r²SCAN predicts that Sn2In2Ag5 (#2) has a CIELAB lightness of 91, an a* (CIELAB colour) of -1, a CIELAB b* of 0.00 and a C*ab of 1.
r²SCAN gives Zr5CN4 (#87) a C16 of 29.5 GPa.
r²SCAN gives MoWBiNaO8 (#82) an electron effective mass m* of 2.40 m_e.
r2SCAN+rVV10 gives CsInSnI4 (I4mm) a mh (∥ ab) of 0.085 m_e and a hole effective mass along c of 41 m_e.